Simulation summary

With r²SCAN+rVV10, we obtain for the reaction Hf-N + NH3 → Hf-NH2 + H-N of one molecule with one Hf-N bond in glassy Hf2Si2O5N2 (product configuration for scission of one 2.38 Å bond selected as typical, originally with 4 O and 2 N on the attacked Hf and 2 Si and 2 Hf on the outgoing N, whose other bonds lay at 94°, 96° and 141° to it) (remark: a learned potential made the glass; other bonds change too) a r(Hf_attacked–N_leaving) of 3.46 Å, a distance between the attacked Hf and the N of the molecule of 2.25 Å, a N(molecule)–H(transferred) distance of 3.42 Å and a leaving N–transferred H separation of 1.10 Å.

With HISS, we obtain for near-interface oxygen vacancy in a-SiO2/a-InGaZnO4, structural model 2 (3.4 angstroms inside the InGaZnO4 (amorphous) from interface 2) (remark: one site in one model; the glass itself may hold the carrier; includes a wider rearrangement of the stack; a lower structure may be missing; the same calculation in HSE06 missed its lab check) a +2/0 trap level above the valence band edge of amorphous InGaZnO4 of 2.86 eV.